| Formula | Case | Functional | Remark | Result |
|---|---|---|---|---|
| P21/c HfO₂ with 3.12% of the cations replaced by Sr, charge-balanced by O vacancies at 1.56% site concentration | εxx = εyy = -1% referred to the polar phase's (111) plane, this phase's own lowest-energy orientation, one SQS realization, Hf₃₁SrO₆₃ | HSE06 on r²SCAN+rVV10 geometries | not checked against measurements; the monoclinic phase is strongly distorted | calculated energy band gap (counting any defect levels) 5.47 eV |
| wurtzite AlN doped with 8.33% B on the cation sites | (0001) layer under equibiaxial strain of -3%, one Al₄₄B₄N₄₈ special quasi-random cell, domain-wall-free polarity inversion through the h-BN-like layered structure | HSE06 on r²SCAN+rVV10 geometries | - | calculated energy band gap (at the transition state) 5.08 eV |